the reaction Ru(dmbd)(CO)3* → Ru(CO)3* + dmbd* on Ru(0001) precovered with 1.3 dmbd per nm², 1.59 nm² cell, dmbd: 2,3-dimethylbutadiene | harmonic transition-state theory on RPBE//rev-vdW-DF2 (remark: a lower path may have been missed; only an estimate, as no saddle converged; may be too fast, as any rise to the separated fragments isn't counted) | log10 of the reactive sticking probability at 300 °C, assuming no blocking by the layer -5.6